{"formula": "CdZn6Se7", "sg": "R3m", "case": "neutral Zn vacancy (site 3 of 6), 42-atom cell, from the pure elements", "xc": "r2SCAN+D3(BJ)-ATM", "remark": "doubtful: it includes the strain energy of another functional's geometry", "defect formation energy [eV]": 3.69}
{"formula": "V2NbMoTe8", "sg": "Pmm2, no. 25", "case": "neutral vanadium interstitial, supercell size: 24 atoms, reference: pure elements", "xc": "MACE-MPA-0 (machine-learned potential)", "remark": "doubtful: it includes the strain energy of another functional's geometry", "defect formation energy [eV]": 0.03}
{"formula": "La2AuZn4Al3", "sg": "P-4m2", "case": "neutral Au-on-Zn antisite (site 1 of 3), 30-atom cell, from the pure elements", "xc": "r2SCAN+SOC", "remark": "doubtful: it includes the strain energy of another functional's geometry", "defect formation energy [eV]": -0.81}
{"formula": "VAu6Cu", "sg": "Pmmm, no. 47", "case": "Va_{Au}⁰ (site 2 of 4), supercell size: 32 atoms, reference: pure elements", "xc": "PBEsol", "defect formation energy [eV]": 0.70}
{"formula": "MgLaPtGe2", "sg": "I-4m2, no. 119", "case": "Va_{La}⁰, supercell size: 25 atoms, reference: pure elements", "xc": "r²SCAN", "defect formation energy [eV]": 4.46}
{"formula": "ordered Ba0.75Sr0.25Mg", "sg": "P4/mmm, no. 123", "case": "H_{i}⁰, supercell size: 32 atoms, reference: pure elements", "xc": "WC", "remark": "doubtful: it includes the strain energy of another functional's geometry", "defect formation energy [eV]": -0.60}
{"formula": "Sc2MoAl3", "sg": "R-3m, no. 166", "case": "Sc_{Al}⁰, supercell size: 24 atoms, reference: pure elements", "xc": "HSE06", "remark": "doubtful: it includes the strain energy of another functional's geometry", "defect formation energy [eV]": 1.84}
{"formula": "SrRh4Ga6", "sg": "P-6m2, no. 187", "case": "Va_{Ga}⁰ (4-fold site), supercell size: 33 atoms, reference: pure elements", "xc": "PBEsol", "defect formation energy [eV]": 2.05}
{"formula": "Au4In2Sb", "sg": "P2_1/m, no. 11", "case": "Va_{In}⁰ (8-fold site), supercell size: 28 atoms, reference: pure elements", "xc": "HSE06", "remark": "doubtful: it includes the strain energy of another functional's geometry", "defect formation energy [eV]": 1.00}
{"formula": "Pd4Au2Ag", "sg": "P1, no. 1", "case": "Va_{Au}⁰ (next to 3 Ag, 1 Au and 8 Pd), supercell size: 28 atoms, reference: pure elements", "xc": "MS-B86bl", "remark": "doubtful: it includes the strain energy of another functional's geometry", "defect formation energy [eV]": 1.69}
{"formula": "ordered Ba0.5Sr0.5Zn", "sg": "P4/mmm, no. 123", "case": "O_{i}⁰, supercell size: 32 atoms, reference: pure elements", "xc": "r²SCAN", "defect formation energy [eV]": -4.32}
{"formula": "Ti5O", "sg": "C2/c", "case": "neutral O interstitial, 36-atom cell, Ti-rich", "xc": "PBEsol", "defect formation energy [eV]": 0.32}